DFT results

LDA+SOC gives the potassium tin phosphide KSnP (space group P63mc, No. 186) (in the KSnAs lattice) a calculated band gap of 0.39 eV. PBEsol gives a nanosheet of WSSe (remark: doubtful) a mean electron effective mass of 0.42 electron masses. PBEsol gives the silver cadmium manganese chloride Ag2CdMnCl6 (space group R3, No. 146) a lattice constant a of 6.599 Å, a lattice constant c of 17.75 Å, a density of 4.434 g/cm³ and a mean distance to the nearest neighbour of 2.528 Å. PBEsol predicts that Cr3TaCN3 (space group P3m1, No. 156) (-0.8% axial strain in the [0001] direction) has a volume of 8.7 Å³ per atom. MACE-MPA-0 (machine-learned potential) gives K2NaCl3 (space group P-3m1) (-0.75% biaxial strain in the (0001) plane) an energy relative to the unstrained cell of 0.307 meV/atom and a mean in-plane stress, positive in tension of -0.222 GPa. SCAN predicts that Si6Ge5Sn (space group P3m1, No. 156) (+2% axial strain in the [0001] direction) has a density of states within about 0.4 eV of the Fermi level of 0.073 states/eV per atom. rVV10 predicts that Zn2AsI (space group P-6m2) (at 0.5 GPa) has a calculated band gap of 0.00 eV. PBE predicts that AuAg intermetallic (space group P-6m2, No. 187) has a mean Fermi velocity of 12.40 10⁵ m/s, a shear modulus (Hill average) of 26.42 GPa, a Young's modulus (Hill average) of 73.50 GPa, a Poisson's ratio (Hill average) of 0.391, a longitudinal speed of sound in a polycrystal of 3.233 km/s and a transverse speed of sound in a polycrystal of 1.367 km/s. PBE predicts that TaNbO5 (space group C2/m) has a volume of 14.1 Å³ per atom. r2SCAN gives a sheet of MnFeP2O6 a work function of 5.89 eV. PBEsol predicts that the yttrium manganese oxide Y2Mn2O7 (space group Fd-3m, No. 227) (-0.75% axial strain in the [001] direction) has a density of 5.564 g/cm³, a mean distance to the nearest neighbour of 1.965 Å, a shortest distance from O to its first shell of neighbours of 1.901 Å, a longest distance from O to its first shell of neighbours of 2.132 Å and a mean transverse strain of 0.218 %. PBE gives Al2AsN (space group P-4m2, No. 115) a volume of 16.0 Å³ per atom. PET-OMat-S (machine-learned potential) predicts that CrNiSe2 (space group P-3m1) (at 7.5 GPa) has a volume of 15.4 Å³ per atom. PBE+D3(BJ) gives Ga2PAs (space group Cm, No. 8) a hole mass (harmonic mean over directions) of 0.152 m_e. r2SCAN gives Mg4As2O9 (space group P-3c1, No. 165) (-2.4% (0001) biaxial strain) (remark: doubtful: it includes the strain energy of another functional's geometry) an energy relative to the unstrained cell of -0.932 meV/atom. PET-MAD-S 1.6 (machine-learned potential) predicts that the yttrium scandium nitride Y2Sc3N5 (space group C2/m, No. 12) has a bulk modulus of 167 GPa.